Relaxed structures from a DFT study of interstitial Fe in Zn4SeS3 (P-43m)

They can include metastable forms and reference structures, such as a clean host or a free molecule. Learned potentials proposed many of the starting structures, and made any amorphous part.

A periodic cell (FeS18Se6Zn24, charge +2, atomic moments summing to 3.7 μB), relaxed in r2SCAN:
49
Lattice="-5.4591 -5.4591 5.4591 -5.4591 5.4591 5.4591 -5.4591 0 -10.9182" pbc="T T T"
Zn -9.508 -1.401 -6.867
Zn -6.972 1.391 -6.858
S -8.143 -2.713 -5.48
Se -10.909 5.43 -5.455
Se -10.882 -0.018 -5.446
Se -5.467 -0.021 -5.438
S -8.194 2.736 -5.444
Zn -9.503 -4.048 -4.209
Zn -9.515 1.396 -4.063
Zn -12.31 4.046 -4.055
Zn -6.906 -1.487 -3.968
Zn -4.044 1.363 -3.914
S -10.876 -2.74 -2.7
S -13.626 -0.012 -2.695
S -8.137 0.035 -2.743
S -2.68 -0.012 -2.697
S -10.905 2.713 -2.734
Fe -9.419 -4.085 -1.373
Zn -3.999 -1.398 -1.353
Zn -9.498 -1.233 -1.408
Zn -12.294 1.391 -1.411
Zn -6.819 1.4 -1.366
Zn -9.51 3.905 -1.36
S -8.161 -2.725 -0.002
Se -10.909 0.027 0.037
Se -5.434 -0.012 0
S -8.137 2.71 0.037
Zn -12.206 -1.517 1.327
Zn -9.452 1.38 1.428
Zn -4.052 1.396 1.407
Zn -6.817 4.046 1.443
Zn -6.719 -1.304 1.537
S -5.423 -2.762 2.746
S -13.617 -0.012 2.739
S -2.725 -0.021 2.719
S -5.433 2.707 2.744
S -10.843 2.75 2.726
S -10.883 -2.722 2.775
S -8.16 -0.007 2.769
Zn -6.823 -4.057 4.084
Zn -9.464 -1.402 4.105
Zn -12.097 1.385 4.071
Zn -6.819 1.404 4.089
Zn -4.061 4.051 4.053
S -8.162 -2.759 5.48
Se -10.866 -0.03 5.509
S -8.159 2.709 5.477
Zn -6.925 -1.326 6.795
Zn -9.471 1.396 6.876

A periodic cell (FeS18Se6Zn24, charge +1, atomic moments summing to 2.9 μB), relaxed in r2SCAN:
49
Lattice="-5.4591 -5.4591 5.4591 -5.4591 5.4591 5.4591 -5.4591 0 -10.9182" pbc="T T T"
Zn -6.851 1.4 -6.955
S -8.136 2.864 -5.577
S -8.204 -2.723 -5.458
Se -5.448 0.019 -5.456
Zn -9.523 -4.052 -4.072
Zn -6.827 -1.49 -4.061
Fe -7.321 1.402 -4.085
Zn -9.733 1.424 -4.022
S -10.923 -2.718 -2.769
S -5.475 2.717 -2.764
S -2.71 0.002 -2.72
S -10.992 2.775 -2.695
S -8.143 -0.109 -2.629
Zn -6.845 -4.049 -1.398
Zn -4.054 -1.384 -1.403
Zn -12.371 1.394 -1.391
Zn -9.496 4.038 -1.425
Zn -9.617 -1.478 -1.323
Zn -6.848 1.421 -1.301
S -8.168 -2.722 -0.002
Se -5.435 0.001 0.013
Se -0.02 0.014 0.016
Se -10.909 0.05 -0.011
S -8.201 2.753 0.012
Zn -9.433 -4.057 1.403
Zn -6.839 -1.39 1.4
Zn -1.45 -1.381 1.376
Zn -12.314 -1.269 1.414
Zn -9.502 1.404 1.409
Zn -4.061 1.412 1.403
Zn -6.853 4.078 1.396
S -5.458 -2.723 2.73
S -13.67 0.032 2.749
S -8.187 -0.006 2.715
S -2.754 0 2.731
S -10.888 2.714 2.739
S -5.485 2.721 2.716
Zn -6.853 -4.043 4.06
Zn -9.498 -1.368 4.073
Zn -4.075 -1.389 4.069
Zn -6.887 1.408 4.054
S -8.204 -2.733 5.449
Se -10.924 0.001 5.449
S -8.205 2.732 5.449
Se -5.498 -0.002 5.451
Zn -6.903 -1.393 6.849
Zn -9.536 1.414 6.844
S -8.21 0.014 8.172
Zn -9.633 -1.319 9.437

A periodic cell (FeS18Se6Zn24, charge +1, atomic moments summing to 2.8 μB), relaxed in r2SCAN with forces of up to 0.12 eV/Å left:
49
Lattice="-5.4591 -5.4591 5.4591 -5.4591 5.4591 5.4591 -5.4591 0 -10.9182" pbc="T T T"
S -8.176 -0.018 -8.188
Zn -6.903 1.384 -6.853
S -8.181 -2.729 -5.474
Se -10.913 0.002 -5.455
S -8.196 2.714 -5.463
Se -5.488 -0.054 -5.371
Se -10.907 5.437 -5.449
Zn -9.507 -4.059 -4.14
Zn -9.518 1.395 -4.055
Zn -12.31 4.041 -4.056
Zn -6.935 -1.495 -3.971
Zn -4.049 1.37 -3.96
S -10.955 -2.639 -2.758
S -13.649 0.017 -2.706
S -8.169 0.017 -2.719
S -2.692 -0.015 -2.701
S -10.895 2.733 -2.722
S -5.448 2.721 -2.704
Fe -9.626 -4.164 -1.544
Zn -4.021 -1.401 -1.368
Zn -9.531 -1.304 -1.399
Zn -12.295 1.405 -1.403
Zn -6.838 1.401 -1.368
Zn -9.492 3.995 -1.369
S -8.207 -2.765 -0.015
Se -10.919 0.022 0.025
Se -5.449 -0.017 0.005
S -8.16 2.718 0.031
Zn -12.251 -1.493 1.333
Zn -6.821 -1.368 1.446
Zn -9.499 1.399 1.417
Zn -4.054 1.385 1.41
Zn -6.829 4.049 1.427
S -5.457 -2.735 2.74
S -13.545 -0.05 2.721
S -8.188 -0.008 2.741
S -5.441 2.71 2.737
S -10.884 2.736 2.75
Zn -6.832 -4.062 4.078
Zn -9.51 -1.404 4.068
Zn -4.069 -1.392 4.06
Zn -12.203 1.372 4.074
Zn -6.849 1.401 4.062
Zn -4.054 4.051 4.051
S -8.196 -2.756 5.452
Se -10.885 -0.02 5.495
S -8.174 2.712 5.473
Zn -6.961 -1.329 6.784
Zn -9.511 1.412 6.874

A periodic cell (FeS18Se6Zn24, charge +1, atomic moments summing to 2.9 μB), relaxed in r2SCAN:
49
Lattice="-5.4591 -5.4591 5.4591 -5.4591 5.4591 5.4591 -5.4591 0 -10.9182" pbc="T T T"
Zn -6.9 1.391 -6.922
S -8.229 -2.75 -5.51
Se -5.481 0.006 -5.539
S -8.213 2.698 -5.51
Zn -6.895 -1.397 -4.206
Zn -9.552 -4.067 -4.108
Zn -9.559 1.406 -4.116
Zn -4.151 1.285 -4.013
S -10.96 -2.751 -2.789
S -10.949 2.688 -2.756
S -5.483 2.724 -2.763
S -8.183 -0.022 -2.736
S -2.708 0.004 -2.749
Zn -9.652 -1.4 -1.454
Zn -12.378 1.381 -1.457
Fe -6.869 -1.909 -1.403
Zn -3.977 -1.392 -1.411
Zn -6.875 1.454 -1.414
Zn -9.568 4.009 -1.435
Se -10.985 0.006 -0.038
Se -5.482 -0.009 -0.024
S -8.217 2.727 -0.022
S -8.334 -2.672 0.103
Zn -12.342 -1.448 1.331
Zn -9.475 1.289 1.306
Zn -4.046 1.411 1.412
Zn -6.876 4.03 1.387
Zn -6.877 -1.387 1.481
S -10.819 2.788 2.582
S -5.474 -2.743 2.713
S -13.714 -0.08 2.651
S -2.752 -0.032 2.692
S -5.483 2.704 2.703
S -8.21 0.008 2.754
Zn -9.533 -1.433 4.036
Zn -4.091 -1.402 4.028
Zn -12.372 1.147 3.999
Zn -4.092 4.042 4.027
Zn -6.859 -4.057 4.056
Zn -6.864 1.405 4.062
S -8.217 -2.752 5.43
Se -10.927 -0.045 5.447
Se -5.482 -0.022 5.438
Se -5.481 5.437 5.429
S -8.201 2.714 5.455
Zn -6.904 -1.405 6.819
Zn -9.55 1.4 6.833
Zn -6.862 4.043 6.838
S -8.236 -0.024 8.147

A periodic cell (FeS36Se12Zn48, charge +2, atomic moments summing to 3.7 μB), relaxed in r2SCAN:
97
Lattice="5.4591 10.9182 5.4591 5.4591 5.4591 -10.9182 -5.4591 10.9182 -5.4591" pbc="T T T"
Zn 1.223 14.992 -12.336
S 2.737 13.652 -10.948
Se -0.024 16.415 -10.9
S 2.715 19.141 -10.903
Zn 4.039 9.514 -9.524
Zn -1.423 14.975 -9.531
Zn 1.405 17.792 -9.509
Zn 4.061 20.474 -9.51
Zn 1.316 12.243 -9.44
Zn 4.077 15.001 -9.386
S 5.453 8.213 -8.173
S 2.744 10.931 -8.185
S 5.476 13.649 -8.173
S -0.008 13.671 -8.197
S 2.716 16.395 -8.174
S 5.435 19.108 -8.194
S 2.716 21.842 -8.191
S 5.426 24.552 -8.219
Zn 4.036 6.866 -6.879
Zn 1.392 9.516 -6.884
Zn 6.858 9.556 -6.857
Zn -1.417 12.325 -6.884
Zn 1.387 14.98 -6.852
Zn 1.389 20.439 -6.871
Zn 6.838 20.416 -6.857
Zn 4.024 23.238 -6.863
Zn 4.066 12.325 -6.838
Zn 6.866 15.002 -6.842
Zn 4.058 17.787 -6.83
S 2.726 8.213 -5.469
Se 5.462 10.932 -5.454
Se 0.022 10.956 -5.488
S -2.712 13.672 -5.469
S 2.725 13.657 -5.47
S 8.182 13.653 -5.471
Se 0.01 16.393 -5.462
Se 5.458 16.387 -5.458
S 2.718 19.119 -5.468
S 8.185 19.112 -5.465
Se 5.451 21.844 -5.482
Zn -1.4 9.52 -4.24
Zn -4.154 12.44 -4.157
Zn 1.482 6.784 -4.149
Zn 4.074 9.521 -4.074
Zn 1.417 12.336 -4.064
Zn 6.864 12.331 -4.058
Zn -1.394 15.016 -4.068
Zn 4.053 14.981 -4.075
Zn 9.485 14.983 -4.074
Zn 1.407 17.789 -4.059
Zn 6.856 17.784 -4.06
Zn 4.045 20.437 -4.076
S 0.021 13.683 -2.751
S 2.735 5.471 -2.719
S -0.022 8.191 -2.723
S 5.457 8.196 -2.74
S -2.719 10.932 -2.729
S 2.749 10.938 -2.749
S 5.456 13.662 -2.747
S 2.733 16.383 -2.747
S 8.181 16.384 -2.735
S -0.005 19.111 -2.739
S 5.454 19.12 -2.745
S 2.729 21.842 -2.739
Zn 1.396 4.056 -1.423
Zn -1.423 6.655 -1.425
Zn 4.085 6.867 -1.401
Fe -1.401 9.547 -1.403
Zn 1.539 9.544 -1.388
Zn 4.096 12.329 -1.411
Zn -1.386 12.498 -1.395
Zn 1.412 15.016 -1.402
Zn 6.846 14.978 -1.419
Zn -1.415 17.794 -1.418
Zn 4.061 17.776 -1.438
Zn 1.39 20.442 -1.435
Se 0.022 5.444 0.02
S 2.75 8.189 0.012
Se 5.466 10.928 -0.008
Se 0.02 10.963 0.014
S 2.732 13.65 -0.032
S 8.176 13.66 -0.009
Se -0.022 16.383 -0.026
Se 5.441 16.384 -0.012
S 2.705 19.092 -0.036
Se 0.004 21.826 0.001
Zn 1.411 6.873 1.408
Zn 4.087 9.539 1.4
Zn 6.863 12.322 1.395
Zn 4.068 14.955 1.377
Zn 1.367 17.776 1.362
Zn 1.506 12.427 1.495
S 2.726 5.468 2.721
S 2.742 10.924 2.733
S 5.458 13.651 2.723
S 2.684 16.341 2.68
Zn 4.074 12.33 4.071

A periodic cell (FeS36Se12Zn48, atomic moments summing to 2.1 μB), relaxed in r2SCAN:
97
Lattice="5.4591 10.9182 5.4591 5.4591 5.4591 -10.9182 -5.4591 10.9182 -5.4591" pbc="T T T"
Zn 1.311 17.856 -14.894
S 2.729 10.921 -13.643
Zn 4.056 12.318 -12.311
Zn 1.361 14.945 -12.282
Zn 3.971 17.874 -12.264
Zn 4.051 23.289 -12.288
Se 5.47 5.489 -10.888
Se -0.003 10.922 -10.918
Se 5.456 10.927 -10.896
S 2.736 13.65 -10.913
Se -0.001 16.39 -10.909
Se 5.417 16.421 -10.935
Se 5.44 21.852 -10.909
S 2.684 19.153 -10.842
Zn 4.025 9.528 -9.519
Zn 1.414 12.318 -9.524
Zn 6.837 12.371 -9.514
Zn -1.405 14.981 -9.52
Zn 4.052 15.006 -9.519
Zn 1.377 17.786 -9.477
Zn 6.839 17.777 -9.517
Zn 4.051 20.467 -9.483
Zn 6.86 23.24 -9.508
S 2.719 5.466 -8.168
S 2.722 10.933 -8.18
S 0.027 13.66 -8.216
S 5.446 13.684 -8.184
S 2.704 16.374 -8.177
S 8.183 16.39 -8.185
S 5.443 19.112 -8.182
S 2.707 21.852 -8.165
S 5.441 24.564 -8.186
S 5.38 8.23 -8.139
S 8.142 11.012 -8.14
Zn -1.367 12.298 -6.951
Zn 1.397 9.51 -6.88
Zn 6.862 9.526 -6.86
Zn 4.07 12.332 -6.868
Zn 6.853 14.998 -6.851
Zn 4.037 17.775 -6.865
Zn 1.379 20.432 -6.856
Zn 6.845 20.438 -6.866
Zn 4.024 6.859 -6.829
Zn 1.375 14.985 -6.834
Zn 9.515 17.777 -6.844
Zn 4.043 23.24 -6.846
S -2.718 13.626 -5.611
S 2.722 2.74 -5.451
Se -0.002 5.474 -5.453
Se -0.001 10.92 -5.45
Se 5.457 10.937 -5.45
S 2.748 13.659 -5.48
Se 5.448 16.393 -5.455
S 2.713 19.1 -5.461
S 8.176 19.115 -5.461
S 2.712 8.205 -5.447
S 8.176 13.681 -5.432
Se -0.04 16.366 -5.422
Zn -1.382 9.428 -4.066
Zn 4.069 9.519 -4.058
Zn 1.493 12.299 -4.076
Zn 4.054 14.99 -4.058
Zn 1.372 17.783 -4.051
Zn 6.866 17.775 -4.056
Zn 4.053 20.421 -4.08
Zn 1.414 6.858 -4.049
Zn 6.848 12.335 -4.043
Zn 9.519 15.008 -4.047
Zn -1.49 15.066 -3.971
Fe -1.719 12.644 -3.803
S 2.732 21.815 -2.754
S 2.731 5.462 -2.726
S 0.024 8.166 -2.713
S 5.43 8.186 -2.707
S -2.71 10.792 -2.744
S 2.756 10.903 -2.716
S 0.126 13.623 -2.749
S 5.442 13.661 -2.72
S 2.718 16.385 -2.737
S -0.003 19.137 -2.71
S 5.458 19.104 -2.741
Zn 1.348 4.099 -1.433
Zn 4.038 6.857 -1.371
Zn 1.375 9.554 -1.391
Zn 4.058 12.326 -1.383
Zn 1.41 15.014 -1.365
Zn 6.845 14.983 -1.392
Zn 4.061 17.769 -1.422
Zn 1.404 20.462 -1.38
S 2.707 8.215 -0.002
Se 5.454 10.923 0.012
S 2.719 13.654 0.012
S 2.727 19.083 -0.022
Zn 4.044 9.525 1.403
Zn 6.86 12.321 1.409
Zn 4.052 14.984 1.395
S 5.441 13.649 2.724

A periodic cell (FeS36Se12Zn48, charge -1, atomic moments summing to 2.8 μB), relaxed in r2SCAN:
97
Lattice="5.4591 10.9182 5.4591 5.4591 5.4591 -10.9182 -5.4591 10.9182 -5.4591" pbc="T T T"
Se 0.115 16.483 -16.258
S 2.654 16.144 -13.72
S 2.744 10.92 -13.63
Zn 1.347 14.883 -12.322
Zn 4.092 23.354 -12.282
Se 0.004 10.911 -10.915
S 2.727 13.621 -10.908
Se 0.007 16.367 -10.923
Se 5.43 16.392 -10.943
Se 5.459 21.826 -10.915
S 2.739 19.158 -10.712
Zn 4.021 9.505 -9.536
Zn 1.404 12.305 -9.513
Zn 6.842 12.356 -9.533
Zn -1.394 14.99 -9.512
Zn 4.048 14.974 -9.536
Zn 1.375 17.745 -9.469
Zn 4.088 20.467 -9.395
S 5.288 8.14 -8.201
S 0.024 8.211 -8.195
S 2.728 10.925 -8.188
S 0.016 13.647 -8.207
S 5.452 13.67 -8.191
S 2.731 16.355 -8.176
S 8.186 16.375 -8.188
S 5.495 19.094 -8.152
S 5.407 24.518 -8.202
S 8.227 11.094 -8.141
S 2.713 21.863 -8.136
Zn 6.695 9.435 -6.909
Zn -1.379 12.273 -6.925
Zn 4.074 12.313 -6.881
Zn 1.387 14.965 -6.856
Zn 6.868 14.984 -6.856
Zn 4.066 17.756 -6.862
Zn 1.382 20.422 -6.858
Zn 3.998 6.819 -6.837
Zn 1.411 9.536 -6.849
Zn 9.581 17.689 -6.794
Zn 6.886 20.431 -6.839
Zn 4.041 23.248 -6.817
S -2.757 13.585 -5.643
Se 0.004 5.453 -5.452
Se 5.462 10.926 -5.455
S 2.745 13.639 -5.483
Se -0.002 16.376 -5.452
Se 5.466 16.377 -5.454
S 2.723 19.085 -5.477
S 8.186 19.08 -5.475
S 2.719 2.748 -5.436
S 2.713 8.19 -5.44
Se -0.005 10.91 -5.449
S 8.183 13.686 -5.421
Zn -1.466 14.874 -4.24
Zn 1.408 6.852 -4.051
Zn -1.401 9.427 -4.106
Zn 4.065 9.508 -4.07
Zn 1.457 12.285 -4.08
Zn 6.873 12.32 -4.051
Zn 4.058 14.967 -4.079
Zn 9.579 15.048 -4.11
Zn 4.053 20.414 -4.081
Zn 1.402 17.774 -4.04
Zn 6.876 17.774 -4.048
Zn -3.312 13.049 -3.315
S 2.733 21.795 -2.756
S 2.732 5.467 -2.732
S 0.014 8.165 -2.727
S 5.436 8.178 -2.713
S 2.747 10.895 -2.722
S 5.436 13.632 -2.731
S 0.219 13.697 -2.716
S 8.163 16.343 -2.723
S 2.784 16.405 -2.741
S 0.035 19.145 -2.732
Fe -1.828 14.507 -1.846
Zn -1.531 12.117 -1.53
Zn 1.379 4.048 -1.443
Zn -1.378 6.852 -1.378
Zn 4.039 6.852 -1.383
Zn 1.384 9.518 -1.406
Zn 4.061 12.3 -1.386
Zn 1.527 15.009 -1.365
Zn 6.837 14.959 -1.405
Zn 4.104 17.792 -1.414
Zn 1.348 20.506 -1.334
Se 0.013 5.441 0.013
S 2.727 8.209 -0.005
Se 5.465 10.913 0.01
S 2.768 13.636 0.04
S 2.718 19.062 -0.047
Zn 4.06 9.524 1.413
Zn 1.394 12.305 1.395
Zn 6.869 12.313 1.419
Zn 4.08 14.974 1.43
Zn 1.414 17.777 1.415
S 5.44 13.62 2.727

A periodic cell (FeS36Se12Zn48, charge +1, atomic moments summing to 2.9 μB), relaxed in r2SCAN:
97
Lattice="5.4591 10.9182 5.4591 5.4591 5.4591 -10.9182 -5.4591 10.9182 -5.4591" pbc="T T T"
Zn 1.257 17.769 -15.005
S 2.617 16.283 -13.71
S 2.721 10.92 -13.642
Zn 4.048 12.3 -12.313
Zn 4.052 23.267 -12.311
Zn 1.32 14.896 -12.216
Zn 4.011 17.792 -12.096
Se -0.01 10.923 -10.916
Se 5.453 10.915 -10.902
S 2.745 13.643 -10.897
Se -0.017 16.401 -10.902
Se 5.475 16.371 -10.896
S 2.683 19.151 -10.863
Se 5.44 21.855 -10.907
Zn 4.031 9.518 -9.526
Zn 1.395 12.304 -9.515
Zn -1.421 14.974 -9.527
Zn 4.055 14.997 -9.492
Zn 1.372 17.787 -9.477
Zn 6.862 17.793 -9.492
Zn 4.057 20.466 -9.486
Zn 6.851 23.242 -9.498
S -0.005 8.197 -8.193
S 5.424 8.198 -8.18
S 2.728 10.929 -8.181
S 8.166 10.947 -8.173
S -0.001 13.657 -8.205
S 5.464 13.663 -8.196
S 2.724 16.395 -8.182
S 8.177 16.374 -8.194
S 5.447 19.115 -8.187
S 2.712 21.849 -8.176
S 5.438 24.566 -8.187
Zn 4.027 6.855 -6.855
Zn 1.43 9.487 -6.895
Zn 6.837 9.522 -6.871
Zn -1.406 12.324 -6.924
Zn 4.085 12.329 -6.879
Zn 1.392 14.979 -6.876
Zn 6.847 14.987 -6.858
Zn 9.482 17.786 -6.874
Zn 1.381 20.441 -6.859
Zn 6.841 20.439 -6.86
Zn 4.052 17.791 -6.847
Zn 4.037 23.233 -6.849
Se 0.003 5.462 -5.451
Se -0.008 10.932 -5.472
Se 5.454 10.927 -5.462
S 2.761 13.673 -5.502
S 8.17 13.655 -5.456
Se 0.005 16.408 -5.488
Se 5.46 16.396 -5.457
Se 10.873 16.358 -5.499
S 2.715 19.116 -5.462
S 8.174 19.116 -5.466
S 2.719 8.196 -5.442
S -2.715 13.614 -5.44
Zn -1.413 9.424 -4.104
Zn 4.059 9.534 -4.062
Zn 1.509 12.334 -4.104
Zn 6.854 12.321 -4.055
Zn 4.071 14.994 -4.063
Zn 9.49 14.978 -4.059
Zn -1.42 15.103 -4.074
Zn 1.402 17.787 -4.054
Zn 6.865 17.782 -4.056
Zn 4.048 20.435 -4.072
Zn 1.399 6.853 -4.05
Fe -1.37 12.339 -3.6
S 0.131 13.767 -2.793
S -0.005 2.725 -2.719
S 2.72 5.449 -2.721
S -0.014 8.182 -2.729
S 5.433 8.203 -2.722
S 2.732 10.929 -2.727
S 5.449 13.651 -2.734
S 2.744 16.391 -2.737
S 8.174 16.377 -2.724
S -0.016 19.111 -2.742
S 2.718 21.832 -2.738
Zn 1.357 4.079 -1.417
Zn 4.032 6.872 -1.411
Zn 1.389 9.521 -1.424
Zn 4.074 12.324 -1.39
Zn 6.841 14.974 -1.405
Zn 4.083 17.774 -1.402
Zn 1.389 20.43 -1.419
Zn 1.49 15.064 -1.301
S 2.711 8.201 -0.014
Se 5.454 10.922 0.009
S 2.748 13.648 0.026
S 8.173 13.653 0
S 2.709 19.081 -0.032
Zn 1.392 6.883 1.389
Zn 4.043 9.521 1.389
Zn 6.856 12.321 1.402
Zn 4.07 14.994 1.418

A periodic cell (FeS36Se12Zn48, charge +3, atomic moments summing to 4.5 μB), relaxed in r2SCAN with forces of up to 0.11 eV/Å left:
97
Lattice="5.4591 10.9182 5.4591 5.4591 5.4591 -10.9182 -5.4591 10.9182 -5.4591" pbc="T T T"
Zn 1.171 17.794 -14.968
Zn 4.056 12.27 -12.317
Zn 4.062 23.288 -12.314
Zn 1.285 14.83 -12.223
Zn 4.054 17.794 -12.093
S 2.724 8.194 -10.917
Se 5.481 10.91 -10.892
S 2.761 13.641 -10.924
Se 0.026 16.4 -10.935
S 2.701 19.145 -10.884
Se 5.426 21.82 -10.941
Zn 1.4 12.3 -9.556
Zn -1.407 14.985 -9.575
Zn 4.036 9.515 -9.533
Zn 6.848 12.371 -9.521
Zn 4.051 14.985 -9.49
Zn 1.4 17.781 -9.483
Zn 6.863 17.78 -9.486
Zn 4.07 20.439 -9.472
Zn 6.847 23.191 -9.524
S 2.728 5.465 -8.191
S 2.734 10.944 -8.188
S 8.153 10.969 -8.158
S 0.014 13.67 -8.229
S 5.455 13.663 -8.184
S 2.732 16.388 -8.182
S 0.006 19.116 -8.181
S 5.46 19.101 -8.184
S 2.729 21.842 -8.194
S 5.454 24.555 -8.227
S 5.427 8.229 -8.149
Zn -1.388 12.317 -7.058
Zn 1.537 9.375 -7.006
Zn 4.033 6.842 -6.856
Zn 4.092 12.326 -6.854
Zn 1.401 14.987 -6.883
Zn 6.863 14.99 -6.858
Zn 9.487 17.785 -6.864
Zn 6.85 20.431 -6.866
Zn 1.41 20.454 -6.859
Zn 4.039 23.234 -6.875
Zn 6.85 9.553 -6.834
Zn 4.069 17.78 -6.843
Se -0.001 10.905 -5.469
S 2.74 13.673 -5.479
S 8.181 13.655 -5.46
Se 0.015 16.398 -5.484
Se 5.466 16.381 -5.462
S 2.725 19.11 -5.469
Se 5.456 21.848 -5.482
S 2.736 8.197 -5.439
Se 5.46 10.938 -5.445
S -2.692 13.606 -5.405
Zn 1.401 6.831 -4.087
Zn -1.405 9.302 -4.071
Zn 4.1 9.525 -4.056
Fe -1.383 12.281 -4.085
Zn 1.589 12.305 -4.076
Zn 6.872 12.326 -4.051
Zn 4.103 14.98 -4.064
Zn 9.489 14.977 -4.066
Zn -1.43 15.199 -4.051
Zn 1.394 17.816 -4.067
Zn 6.866 17.766 -4.072
Zn 4.057 20.445 -4.111
S -2.701 10.961 -2.764
S -0.064 13.603 -2.779
S 2.732 16.381 -2.77
S 2.714 21.827 -2.756
S 2.764 5.47 -2.743
S 0.02 8.157 -2.713
S 2.75 10.906 -2.714
S 5.463 13.647 -2.735
S -0.006 19.12 -2.738
S 5.444 19.115 -2.75
Zn 1.258 4.209 -1.578
Zn 4.059 6.903 -1.397
Zn 1.409 9.517 -1.402
Zn 4.102 12.322 -1.4
Zn 6.854 14.975 -1.418
Zn 4.078 17.756 -1.429
Zn 1.393 20.433 -1.423
Zn 1.577 15.128 -1.254
S 2.725 8.202 -0.003
Se 0.025 10.895 0.022
Se 5.46 10.912 -0.002
S 2.735 13.616 -0.004
S 8.188 13.654 -0.019
Se 5.45 16.365 -0.009
S 2.705 19.073 -0.035
Zn 4.053 9.532 1.395
Zn 6.856 12.323 1.356
Zn 4.053 14.963 1.389
S 2.732 10.919 2.729
S 5.458 13.624 2.717
S 2.73 16.36 2.717
Se 5.438 10.901 5.43

A periodic cell (FeS18Se6Zn24, charge +2, atomic moments summing to 3.8 μB), relaxed in r2SCAN:
49
Lattice="-5.4591 -5.4591 5.4591 -5.4591 5.4591 5.4591 -5.4591 0 -10.9182" pbc="T T T"
Zn -6.944 1.366 -6.879
Zn -9.54 -1.381 -6.829
S -8.208 -2.728 -5.452
Se -5.491 0.02 -5.477
S -8.212 2.732 -5.467
Zn -9.544 -4.095 -4.112
Zn -6.909 -1.364 -4.095
Zn -9.595 1.447 -4.086
S -11.03 -2.807 -2.823
S -10.968 2.756 -2.751
S -5.578 -2.647 -2.663
S -13.663 -0.009 -2.711
S -8.243 0.027 -2.694
S -2.795 0.012 -2.733
Zn -9.692 -1.532 -1.578
Zn -6.812 1.583 -1.553
Zn -6.92 -4.069 -1.387
Zn -4.09 -1.38 -1.384
Zn -12.363 1.454 -1.448
Zn -9.584 4.077 -1.442
S -8.238 -2.654 -0.005
Se -10.879 0.036 -0.027
Fe -8.222 0.008 -0.004
Se -5.59 0.025 0.009
Se -0.047 -0.026 -0.001
S -8.237 2.712 -0.002
Zn -9.561 -4.061 1.388
Zn -12.376 -1.371 1.364
Zn -1.466 -1.385 1.39
Zn -4.114 1.455 1.434
Zn -6.883 4.08 1.429
Zn -9.664 1.566 1.548
Zn -6.785 -1.54 1.568
S -10.899 -2.635 2.655
S -13.675 0.008 2.719
S -8.221 0.029 2.686
S -2.817 -0.004 2.701
S -5.505 2.757 2.739
S -5.438 -2.805 2.807
Zn -6.916 -4.096 4.098
Zn -9.552 -1.366 4.084
Zn -6.88 1.455 4.075
Zn -4.092 4.07 4.068
S -8.258 -2.734 5.439
Se -10.973 0.017 5.461
Se -5.511 0.01 5.453
S -8.259 2.739 5.459
Zn -6.934 -1.383 6.822
Zn -9.524 1.367 6.863

A periodic cell (FeS18Se6Zn24, charge +2, atomic moments summing to 3.8 μB), relaxed in r2SCAN with forces of up to 0.18 eV/Å left:
49
Lattice="-5.4591 -5.4591 5.4591 -5.4591 5.4591 5.4591 -5.4591 0 -10.9182" pbc="T T T"
Zn -6.904 1.404 -6.892
S -8.145 -2.716 -5.481
Se -5.463 -0.016 -5.46
S -8.191 2.729 -5.45
Se -10.912 -0.005 -5.421
Se -10.926 5.437 -5.433
Zn -9.565 -4.024 -4.09
Zn -9.514 1.397 -4.063
Zn -6.948 -1.323 -3.963
S -10.923 -2.73 -2.713
S -8.224 0.038 -2.684
S -2.73 0.008 -2.718
S -5.474 2.731 -2.745
S -10.957 2.724 -2.641
Zn -12.549 1.214 -1.499
Zn -9.277 4.329 -1.469
Zn -6.811 -4 -1.381
Zn -9.514 -1.424 -1.399
Zn -4.03 -1.363 -1.37
Zn -6.833 1.4 -1.395
Fe -10.804 2.75 -0.269
S -8.196 -2.732 0.002
Se -5.48 -0.009 0.005
Se -10.906 0.053 -0.023
S -8.25 2.735 0.003
Zn -9.49 -4.051 1.436
Zn -12.305 -1.417 1.377
Zn -6.841 -1.428 1.408
Zn -1.469 -1.361 1.408
Zn -4.091 1.41 1.391
Zn -6.859 4.099 1.434
Zn -9.418 1.274 1.561
S -13.538 0.126 2.623
S -2.765 0.018 2.732
S -5.51 2.707 2.721
S -10.879 2.758 2.672
S -5.459 -2.739 2.753
S -8.135 -0.07 2.811
Zn -4.085 -1.369 4.044
Zn -6.856 -4.068 4.075
Zn -9.53 -1.446 4.092
Zn -6.844 1.403 4.112
Zn -4.132 4 4.074
Se -10.942 -0.011 5.435
S -8.194 -2.762 5.463
S -8.203 2.724 5.478
Zn -6.861 -1.44 6.832
Zn -9.573 1.412 6.838
S -8.303 -0.109 8.112

A periodic cell (FeS18Se6Zn24, atomic moments summing to 2 μB), relaxed in r2SCAN with forces of up to 0.14 eV/Å left:
49
Lattice="-5.4591 -5.4591 5.4591 -5.4591 5.4591 5.4591 -5.4591 0 -10.9182" pbc="T T T"
S -8.125 -0.061 -8.088
Zn -6.844 1.406 -6.804
S -8.188 -2.73 -5.453
S -8.211 2.721 -5.451
Se -5.458 -0.014 -5.422
Zn -9.543 1.387 -4.059
Zn -9.455 -4.056 -4.026
Zn -12.356 -1.458 -4.008
Zn -6.878 -1.401 -4.044
S -10.868 -2.745 -2.682
S -5.486 -2.725 -2.705
S -13.662 -0.009 -2.709
S -8.218 -0.012 -2.725
S -2.764 -0.019 -2.707
S -10.918 2.716 -2.723
S -5.531 2.703 -2.747
Zn -6.873 -4.048 -1.364
Zn -4.091 -1.388 -1.363
Zn -12.326 1.403 -1.4
Zn -6.913 1.385 -1.388
Zn -9.549 4.063 -1.394
Zn -9.504 -1.387 -1.34
S -8.212 -2.75 0.045
Se -16.326 -0.007 0.041
Se -10.947 0 0.016
Se -5.545 -0.026 0.017
S -8.224 2.728 -0.002
Fe -1.968 1.393 1.123
Zn -9.542 -4.076 1.436
Zn -12.36 -1.398 1.397
Zn -6.904 -1.429 1.445
Zn -9.56 1.424 1.399
Zn -6.929 4.06 1.403
Zn -4.278 1.427 1.451
S -5.469 -2.755 2.733
S -8.236 0.023 2.711
S -13.638 -0.01 2.771
S -5.578 2.746 2.791
Zn -9.675 -1.318 3.947
Zn -6.879 -4.092 4.047
Zn -4.06 4.018 4.033
Zn -4.125 -1.433 4.096
Zn -6.93 1.359 4.115
S -8.216 -2.553 5.265
Se -10.957 0.001 5.494
Se -5.493 -0.016 5.494
S -8.225 2.729 5.486
Zn -9.526 1.387 6.879
Zn -6.875 4.033 6.871
